Calculations on Sc-doped, O-deficient tetragonal Hf$_{0.75}$Zr$_{0.25}$O$_{2}$ (P42/nmc) with Sc on 6.25% of cation sites and compensating vacancies on 1.56% of O sites (0 GPa, Hf$_{23}$Zr$_{7}$Sc$_{2}$O$_{63}$ quasirandom supercell, single configuration) with r2SCAN+rVV10 yield a density of 9.208 g/cm³ and an effective frequency of the polar phonons of 172 cm^-1.